Mg1 O3 Zn2(110) surface [C2221], 8.6 Å slab | SOGGA | electron affinity: 4.67 eV
Ca1 P4(010) surface [P21/c], 12.9 Å slab | DFT-r2SCAN | electron affinity: 3.64 eV
Ba4 O1 P2(110) surface [Cmce], 16.2 Å slab | DFT-HSE06 | electron affinity: 1.30 eV
As2 La1 Li3, film with its surfaces parallel to the (10-10) planes, thickness: approx. 11 Å | DFT-PBEsol | electron affinity: 3.62 eV
Ca1 O6 Sr5(010) surface [C2/m], 16.1 Å slab | DFT (LDA) | electron affinity: 1.52 eV
As2 Mg1 O6(11-20) surface [P-31m], 9.6 Å slab | DFT-PBEsol | electron affinity: 5.66 eV
wurtzite cadmium oxide(11-20) surface, 14.5 Å slab | DFT-HSE06 | electron affinity: 4.94 eV
Hf2 S1 Se5 Sn1 [Cm], two-dimensional structure, 1 layer thick | rVV10 | electron affinity: 5.78 eV
thallium metaphosphate (TlPO3) [P21/c], (001) face, 6.0 Å slab | DFT-r2SCAN | electron affinity: 2.41 eV
Po1 Sn1(110) surface [F-43m], 7.6 Å slab | DFT-PBEsol | electron affinity: 4.05 eV
HgP2 [Pna21], (100) surface, 19.6 Å film | DFT (LDA) | electron affinity: 3.89 eV
Br2 Cl2 Mg1 Rb2(001) surface [I4/mmm], 8.4 Å slab | DFT-PBEsol | electron affinity: 1.58 eV